[GFN1-xTB (tight binding)] Al6P5As (space group P3m1): K_0 = 69 GPa
[PBEsol] Be1 S1 Se3 Zn3 (space group #156): K_0 = 71 GPa
[MACE-MPA-0 (machine-learned potential)] Cu2GaAl3 intermetallic (space group #115): K_0 = 93 GPa
[r2SCAN] ScZr4In (space group Cmmm): K_0 = 82 GPa
[EAM (force field)] Ti3Ag5 intermetallic (space group #38): K_0 = 114 GPa
[PET-OMat-S (machine-learned potential)] In2Ga3BAs6 (space group Pmm2): K_0 = 62 GPa
[PBEsol] Ba3Lu4O9 (barium lutetium oxide) (space group #155): K_0 = 117 GPa
[PET-OMat-S (machine-learned potential)] TiPt5P (titanium platinum phosphide) (space group #123): K_0 = 213 GPa
[MACE-MPA-0 (machine-learned potential)] MgHgS2 (magnesium mercury sulfide) (space group #8): K_0 = 52 GPa
[PBEsol] AgCaYF6 (silver calcium yttrium fluoride) (space group #143): K_0 = 93 GPa
[MACE-MPA-0+D3(BJ) (machine-learned potential)] In2Ga2AlAs4P (space group Cm): K_0 = 69 GPa
[PET-OMat-S (machine-learned potential)] Ca2RhNiZn (space group Imm2): K_0 = 66 GPa